DFT results

1. SiH2Se [Pnna]: r2SCAN+rVV10 hole eff. mass (b direction) 0.63 m_0, a-axis hole mass mh,a 1.1 m_0, hole effective mass along the c axis 2.1 m_0
2. HfTiMoCu [F-43m, cubic]: r²SCAN dNN(Hf–Cu) 2.76 angstrom, dNN(Hf–Mo) 2.76 angstrom, dNN(Ti–Mo) 2.76 angstrom
3. Pb₂SnS₄ [Cmmm, orthorhombic]: r2SCAN+rVV10 E_form -0.55 eV per atom
4. Pd6AgAl [P4/mmm]: r²SCAN σ_abs/V for a small spherical nanoparticle in water at λ = 400–700 nm 20 μm²/μm³, σ_abs/V for a small spherical nanoparticle in water at λ = 700–1350 nm 4.7 μm²/μm³
5. FeTe₃O₇Cl [P2₁/c, monoclinic]: r2SCAN+U+rVV10 magnitude of the Fe spin magnetic moment with spin-orbit coupling 3.83 μ_B
6. Cr8Mn [I4/mmm]: r²SCAN calculated energy gap 0.00 eV
7. CsRb2NbTe4 [I-42m]: r2SCAN + spin-orbit coupling r²SCAN energy gap with spin-orbit interaction 1.23 eV
8. Sr₂Fe(CN)₂ [Ibam, orthorhombic]: r²SCAN C44 30.6 GPa, C55 57.6 GPa, C66 34.0 GPa